Computed values

The reaction O-AlBr2* + H2O → O-AlBr(OH)* + HBr (co-reactant's ligand exchange; following O-H* + AlBr3 → O-AlBr2* + HBr; the grafted Al is bonded to one O and one OH of the surface) on (101)-oriented alpha-cristobalite SiO₂ with a silanol number of 4.9 OH/nm2 (all single silanols) (1.63 nm² supercell) was studied in r²SCAN+rVV10 (remark: the saddle covers only part of the step), where its TS bond length of the new H-Br bond equals 2.01 angstrom, its TS bond length of the new Al-O bond equals 1.85 angstrom, its TS bond length of the scissile O-H bond equals 1.03 angstrom and its TS bond length of the scissile Al-Br bond equals 3.23 angstrom.